Computed values

ZnAl4P4S [R3m] by vdW-DF-C09 => hole conductivity effective mass (directional harmonic mean) 0.444 m_0
BeCdSe2 [Cm] by TASK => hole conductivity effective mass (directional harmonic mean) 0.441 m_0
lithium niobium oxide LiNb3O8 [Cm] by r2SCAN (remark: doubtful) => hole conductivity effective mass (directional harmonic mean) 4.189 m_0
rubidium iridium selenide RbIrSe2 [R3m] by MGGAC => hole conductivity effective mass (directional harmonic mean) 1.094 m_0
aluminum indium gallium oxide AlInGa2O6 [Cm] by LDA (remark: doubtful) => hole conductivity effective mass (directional harmonic mean) 1.513 m_0
BiBr2Ca4P [P2/m] by PBEsol => hole conductivity effective mass (directional harmonic mean) 0.354 m_0, polycrystalline shear modulus in the Voigt-Reuss-Hill approximation 17.53 GPa, Young's modulus E in the Hill approximation 44.37 GPa, VRH Poisson's ratio 0.266, longitudinal acoustic velocity (polycrystalline average) 3.700 km s⁻¹
cobalt tin chloride CoSnCl6 [R-3] by r2SCAN (remark: doubtful) => hole conductivity effective mass (directional harmonic mean) 3.989 m_0
Mg2Sb2SeS3I2 [Cm] by PBEsol => hole conductivity effective mass (directional harmonic mean) 0.668 m_0, polycrystalline shear modulus in the Voigt-Reuss-Hill approximation 24.28 GPa, Young's modulus E in the Hill approximation 60.32 GPa, Γ-point frequency of the computational cell's topmost phonon branch 310.0 cm-1, MgSbSe2I–MgSbS2I mixing energy (C2/m endmembers as reference) -0.534 meV per atom, VRH Poisson's ratio 0.242
AgAsHgO4 [I-4] by r2SCAN => hole conductivity effective mass (directional harmonic mean) 2.349 m_0
zinc cadmium tin oxide ZnCdSn2O6 [R3] by TASK => hole conductivity effective mass (directional harmonic mean) 2.072 m_0
cesium lithium bismuth antimonide Cs2Li4BiSb [Pmm2] by LDA (VWN) (remark: doubtful) => hole conductivity effective mass (directional harmonic mean) 0.252 m_0
SSeTeZn3 [Cc] by r2SCAN+D4 => hole conductivity effective mass (directional harmonic mean) 0.336 m_0
BiBrCa3Cl2 [P4/mmm] by r2SCAN+D4 => hole conductivity effective mass (directional harmonic mean) 0.355 m_0
silver zirconium fluoride Ag2ZrF6 [P-31m] by MS0 (remark: doubtful) => hole conductivity effective mass (directional harmonic mean) 9.275 m_0
lithium tantalum ruthenium silicide LiTaRuSi [F-43m] by PBEsol => hole conductivity effective mass (directional harmonic mean) 0.609 m_0, polycrystalline shear modulus in the Voigt-Reuss-Hill approximation 98.86 GPa, Young's modulus E in the Hill approximation 254.9 GPa, C11 281.1 GPa, C12 161.8 GPa
lead zinc selenide PbZn3Se4 [R3m] by LDA => hole conductivity effective mass (directional harmonic mean) 0.432 m_0
PbCd3Se2Te2 [Amm2] by PBEsol => hole conductivity effective mass (directional harmonic mean) 0.592 m_0, polycrystalline shear modulus in the Voigt-Reuss-Hill approximation 12.93 GPa, Young's modulus E in the Hill approximation 34.94 GPa, VRH Poisson's ratio 0.351, longitudinal acoustic velocity (polycrystalline average) 2.991 km s⁻¹
cesium mercury indium selenide CsHg2InSe4 [I222] by vdW-DF3-opt2 (remark: doubtful) => hole conductivity effective mass (directional harmonic mean) 1.166 m_0
magnesium mercury zinc sulfide MgHgZnS3 [Cm] by PBEsol => hole conductivity effective mass (directional harmonic mean) 0.385 m_0, polycrystalline shear modulus in the Voigt-Reuss-Hill approximation 21.03 GPa, Young's modulus E in the Hill approximation 56.89 GPa, VRH Poisson's ratio 0.353, longitudinal acoustic velocity (polycrystalline average) 4.380 km s⁻¹
indium aluminum gallium antimonide In3AlGa2Sb6 [P31m] by HSE06 => hole conductivity effective mass (directional harmonic mean) 0.089 m_0
BaPb2S3 [P-3m1] by HLE17 (remark: doubtful) => hole conductivity effective mass (directional harmonic mean) 0.444 m_0
GaAl4BN6 [Cm] by LDA => hole conductivity effective mass (directional harmonic mean) 0.759 m_0
KLiTe [P-6m2] by BLYP => hole conductivity effective mass (directional harmonic mean) 0.813 m_0
Zn2GaPN4 [I-4] by r2SCAN+D4 => hole conductivity effective mass (directional harmonic mean) 1.005 m_0
CsBeP [P63/mmc] by TPSS => hole conductivity effective mass (directional harmonic mean) 0.432 m_0
Hf2N2Se [Immm] by r2SCAN => hole conductivity effective mass (directional harmonic mean) 0.392 m_0, relative energy vs. the P63/mmc polymorph 34.26 meV per atom
BrKO6Pd [P312] by mBEEF (remark: doubtful) => hole conductivity effective mass (directional harmonic mean) 4.236 m_0
C2F4GaLu3 [Cm] by PBEsol (remark: doubtful) => hole conductivity effective mass (directional harmonic mean) 0.818 m_0
beryllium zinc sulfide BeZn5S6 [P3m1] by PBEsol => hole conductivity effective mass (directional harmonic mean) 0.478 m_0, polycrystalline shear modulus in the Voigt-Reuss-Hill approximation 36.27 GPa, Young's modulus E in the Hill approximation 94.64 GPa, C11 128.5 GPa, C12 59.03 GPa
aluminum hafnium oxide Al2Hf2O7 [C2/m] by r2SCAN+D3(BJ)-ATM => hole conductivity effective mass (directional harmonic mean) 1.669 m_0
Y2ZnTiO6 [R-3] by MS-B86bl => hole conductivity effective mass (directional harmonic mean) 1.056 m_0
CaMg3AsSe2Cl [Immm] by PBEsol => hole conductivity effective mass (directional harmonic mean) 0.525 m_0, polycrystalline shear modulus in the Voigt-Reuss-Hill approximation 32.32 GPa, Young's modulus E in the Hill approximation 79.98 GPa, Γ-point frequency of the computational cell's topmost phonon branch 275.6 cm-1, Ca4AsSe2Cl–Mg4AsSe2Cl mixing energy (I4/mmm endmembers as reference) 22.88 meV per atom, VRH Poisson's ratio 0.237